| Compound | Space group | Case | Functional | Result |
|---|---|---|---|---|
| Os₂SrTa₂ | No. 139 | - | DFT-r2SCAN | formation energy per atom -0.14 eV/atom |
| Mg2TeO5 | C2/c | temperature: 300 | Boltzmann equation in r2SCAN | lattice thermal conductivity (κxx + κyy + κzz)/3 at 300 K (r2SCAN, BTE) 10.42 W m⁻¹ K⁻¹; lattice thermal conductivity along the least conductive direction at 300 K (r2SCAN) 8.62 W m⁻¹ K⁻¹; max-to-min anisotropy ratio of the phonon thermal conductivity at 300 K from r²SCAN BTE calculations 1.58; mean relative spectral width of the phonon modes at 300 K from Boltzmann transport theory at the r²SCAN level 1.47 %; Wigner coherence term as a fraction of the total lattice thermal conductivity at 300 K (r2SCAN, Boltzmann transport) 4.65 % |